Simulation summary

When ZrNb3O6 (R-3) is calculated with r²SCAN+D3(BJ)-ATM (remark: doubtful: it includes the strain energy of another functional's geometry), the formation energy is -2.88 eV/atom.
When Pt$_{2}$RhAuZn$_{2}$ (I4/mmm) is calculated with PET-OMAD-S (machine-learned potential), the volume is 14.3 Å³/atom.
When Li$_{2}$AlRhO$_{4}$ (P2/m) is calculated with r²SCAN+D3(BJ)-ATM, the mean electronic relative permittivity is 4.348 and the long-wavelength refractive index (mean over directions) is 2.085.
When BaSr$_{2}$Ca$_{3}$Si$_{2}$Cl$_{4}$ (C2) is calculated with HSE06, the theoretical band gap is 0.74 eV.
We ran PET-OMat-S (machine-learned potential) on PdPt$_{2}$Sb$_{2}$ (R$\bar{3}$m) (-1% uniaxial strain parallel to [1$\bar{1}$00]) (remark: without LO-TO splitting) and found that its highest zone-center phonon frequency is 170 cm-1.
When SrTaIr$_{2}$Al (I$\bar{4}$m2) is calculated with PBEsol (remark: without LO-TO splitting), the highest zone-center phonon frequency is 310 cm-1.
When InGaSb$_{2}$ (Pmm2) is calculated with PET-OMAD-S (machine-learned potential), the lowest optical phonon at the zone centre (negative if imaginary) is 28.29 cm⁻¹.
When FeGa2Al6 (P-62m) is calculated with PBEsol, the density of states within about 0.2 eV of the Fermi level is 0.292 states/eV per atom, the spin polarisation near the Fermi level is 8.01 %, the shear modulus (Hill average) is 47.70 GPa, the Young's modulus (Hill average) is 121.8 GPa, the elastic constant C11 is 180.7 GPa and the elastic constant C12 is 62.31 GPa.
We ran PET-OMat-S (machine-learned potential) on CsAgH$_{3}$ (I4/mmm) and found that its shear modulus (Hill average) is 6.61 GPa, its Young's modulus (Hill average) is 16.27 GPa, its elastic constant C11 is 19.22 GPa, its elastic constant C12 is 1.25 GPa, its elastic constant C13 is 7.82 GPa and its elastic constant C33 is 19.95 GPa.
We ran vdW-DF3-opt2 on RbKO$_{6}$ (C2/m) and found that its volume is 16.6 Å³/atom.
We ran mBEEF on PdNi$_{2}$InSb (P3m1) (under an applied pressure of 5 GPa) and found that its density of states within about 0.2 eV of the Fermi level is 0.470 states/eV per atom.
When YNi$_{2}$GeP (I4mm) is calculated with AM05, the formation energy is -0.96 eV/atom.